Calculated properties

When a Re dopant on a Zn site (Re_Zn) in zinc-blende ZnTe is calculated with r2SCAN+rVV10 (remark: this charge state isn't settled), the nearest-neighbour Re–Te distance, charge state +2 is 2.59 Å, the off-center distance of the Re dopant, charge state +2 is 0.07 Å, the nearest-neighbour Re–Te distance, charge state -1 is 2.60 Å, the off-center distance of the Re dopant, charge state -1 is 0.06 Å, the nearest-neighbour Re–Zn distance, charge state -2 is 2.49 Å and the off-center distance of the Re dopant, charge state -2 is 0.40 Å.